Relaxed structures from a DFT study of the gas-phase ligand exchange InHF2 + BH3 → InH2F + BH2F

They can include metastable forms and fragments. Learned potentials proposed many of the starting structures.

The products' complex (1 B, 2 F, 4 H and 1 In atoms, singlet), relaxed in ωB97X-D3(BJ):
8
pbc="F F F"
In -0.98 0.371 1.145
F 1.071 0.309 0.406
F -0.689 -0.45 -0.855
H -1.12 -0.978 2.153
B 0.815 -0.309 -0.952
H 1.078 0.499 -1.805
H 1.31 -1.405 -0.984
H -1.485 1.963 0.891

The reactants' complex (1 B, 2 F, 4 H and 1 In atoms, singlet), relaxed in ωB97X-D3(BJ):
8
pbc="F F F"
In 0.239 0.522 -0.998
F -1.091 1.537 -1.956
F 1.981 0.438 -1.821
H 0.22 0.688 0.931
B -0.24 -0.523 1.003
H -0.38 -1.105 -0.149
H 0.62 -1.143 1.555
H -1.349 -0.413 1.436
